Calculated properties

## monoclinic BaCdGaF₇ [C2/c]
HSE06 results
E_form: -3.07 eV per atom

## rhombohedral Ca₄HoAl₁₅ [R3̄m]
PBEsol results
E_form: -0.23 eV per atom

## orthorhombic FeVF₄ [Cmmm]
r2SCAN+U results
E_form: -2.76 eV per atom

## monoclinic BaV₂Si₄O₁₂ [C2/m]
r2SCAN+U results
E_form: -2.93 eV per atom

## orthorhombic SmMnB₄ [Cmmm]
r²SCAN results
E_form: -0.59 eV per atom

## trigonal SbSe₂ [P3̄m1]
r2SCAN+rVV10 results
E_form: -0.18 eV per atom

## HgZn4Si5As10 [P1]
r2SCANh results
E_form: -0.25 eV per atom

## hexagonal BaAs₂O₆ [P6₃/mcm]
HSE06 results
E_form: -1.81 eV per atom